DFT results

Q: What does rev-vdW-DF2 give for *MoO2Br2 → *MoOBr2 + *O on CO*-precovered Mo(110), 10.7 CO* nm⁻² (periodic surface cell of 1.12 square nanometres) (remark: the saddle has no imaginary mode on a rigid slab; further bonds break past the saddle)?
A: The stretched Mo-O bond length in the TS geometry (bond breaking) is 2.69 angstrom, the q_ads(TS), net Bader charge is -1.09 e and the zero-point energy contribution to the forward activation barrier is 0.01 eV.